Simulation summary

EAM (force field) run on Co4NiPd5 in P2/m finished: V/N = 13.2 Å3/atom
DFT (r2SCAN) run on Fe2Ga5InLu8 in I4/mmm finished: V/N = 20.3 Å3/atom